At the PET-OMat-S (machine-learned potential) level, ordered Si$_{0.5}$Ge$_{0.5}$ (space group Pm) shows a mean atomic volume of 22.0 Å^3/atom.

At the GGA-PBEsol level, Co3SeSn2Te (space group R3m) shows a mean atomic volume of 16.9 Å^3/atom.

At the GGA-PBE level, hexagonal Y$_2$O$_2$S (remark: doubtful) shows a mean atomic volume of 16.6 Å^3/atom.

According to optB88-vdW, HfPtS2Se2 (space group P2/m) has a mean atomic volume of 22.8 Å^3/atom.

At the Stillinger-Weber (force field) level, ordered ZnSe$_{0.4}$Te$_{0.6}$ (space group I$\bar{4}$m2) shows a mean atomic volume of 26.2 Å^3/atom.

According to r²SCAN, V$_2$H (space group C222) has a mean atomic volume of 9.7 Å^3/atom.

At the Stillinger-Weber (force field) level, Cd2STe (space group P3m1) shows a mean atomic volume of 29.1 Å^3/atom.

At the revTPSS level, LiCo$_6$P$_4$ (space group P$\bar{6}$m2) (+4.5% equibiaxial strain in (10$\bar{1}$0)) shows a mean atomic volume of 11.5 Å^3/atom.

According to PBE+U, orthorhombic TaCoSr₃O₇ (space group Aea2, no. 41) has a mean atomic volume of 14.0 Å^3/atom.

According to revPBE+D3(BJ), AgBiSeTe (space group R3m) (-2.4% equibiaxial strain in (11$\bar{2}$0)) has a mean atomic volume of 30.3 Å^3/atom.

According to GGA-PBE, TmMn$_2$B$_2$C (space group I4/mmm) has a mean atomic volume of 11.6 Å^3/atom.

At the PET-OMat-S (machine-learned potential) level, InGa4As2Sb3 (space group R3m) shows a mean atomic volume of 28.7 Å^3/atom.